Computed values

Task: estimate the r2SCAN+rVV10 result for the coincidence interface of Cu(111) with C-terminated 3C-SiC(-1-1-1) (matched at 13:9 surface cells, rotated by 13.9°, SiC strained by -1.4% and -1.4%) (remark: not checked against measurements; an idealized interface).
Answer: cleavage energy within the Cu, with the interfacial Cu layer remaining attached 3.98 J/m^2